First-principles data

| formula | symmetry | case | method | remark | result | expt. |
|---|---|---|---|---|---|---|
| hexagonal iron aluminum antimonide Fe₂AlSb | P6̄m2, #187 | - | r²SCAN+rVV10 | - | maximum atomic magnetic moment μ_max 2.41 Bohr magnetons; saturation magnetization 0.00 T; unsigned degree of spin polarisation at E_F 0.00 %; min(E_non-FM) − E_FM -9 meV per magnetic atom | - |
| trigonal zinc gallium nitride Zn₃Ga₂N₅ | P3̄m1, #164 | no spin | r2SCAN | - | volume per atom 13.4 Å³/atom | - |
| tetragonal nickel palladium cadmium selenide Ni₄Pd₁₁CdSe₂ | P4/mmm, #123 | - | r2SCAN | - | E_form -0.13 eV per atom | - |
| TiRuS3 | R-3 | - | r²SCAN+rVV10 | - | volume per atom 16.5 Å³/atom | - |
| hexagonal ScTiSbO₆ | P6₃22, #182 | - | r²SCAN+rVV10 | - | calculated E_g^dir 3.08 eV | - |
| orthorhombic LiMgZnCoMn₂O₈ | P2₁2₁2₁, #19 | - | r²SCAN+U | the magnetic order is undecided | net magnetization 0.00 μB per atom | - |
| α-arsenic telluride | - | - | HSE06 | - | calculated E_g^dir 0.88 eV | band gap = 1.0 eV (monoclinic, 0 K) |
| tetragonal intermetallic MnFe₈ | I4/mmm, #139 | - | r²SCAN+DMFT at 600 K with a fixed double counting | - | magnetic-ion character at the poorer band edge in DMFT, set to 0 if gapless or if a wide band determines the gap 0.00 %; site-averaged persistent magnetic moment μ_Mn in DMFT 2.38 Bohr magnetons | - |
| Mg2NiP2 | Immm | - | r²SCAN+rVV10 | - | calculated electronic band gap 0.00 eV | - |
| monoclinic yttrium vanadium oxide Y₂VO₅ | C2/c, #15 | - | r²SCAN+U | - | modulus of rigidity (G) 50 GPa; elastic modulus 127 GPa | - |
| trigonal titanium iron antimonide Ti₂Fe₃Sb | P3̄m1, #164 | double counting: fixed, bands: pbesol, kelvin: 600 | PBEsol+DMFT at 600 K with a fixed double counting, paramagnetic | - | gap in the paramagnetic DMFT spectral function 0.0 eV; correlation-induced mass enhancement calculated with DMFT 1.99; Sommerfeld parameter γ per f.u. in dynamical mean-field theory (DMFT) 26.0 mJ/(mol K²); largest screened local moment along one axis from paramagnetic DMFT 0.60 Bohr magnetons; maximum root-mean-square z component of the instantaneous local moment in DMFT 1.80 Bohr magnetons | - |
| Mn2Be | I4/mcm | - | r2SCAN | - | mass per unit volume 5.79 g/cm³; cohesion energy 3.50 eV per atom; density of states at the Fermi energy 0.65 per eV per atom | - |